Cd3SiO (space group Pm-3m) by SevenNet-l3i5 (machine-learned potential) → Voigt–Reuss–Hill shear modulus 9.63 GPa, E_VRH 27.54 GPa, elastic tensor component C11 112.8 GPa, elastic tensor component C12 41.69 GPa, elastic tensor component C44 2.29 GPa, Poisson's ratio (Voigt–Reuss–Hill average) 0.430
BaPbRu₂O₆ (space group P4/nbm) by DFT (PBE) (remark: doubtful: it includes the strain energy of another functional's geometry) → formation enthalpy -1.31 eV per atom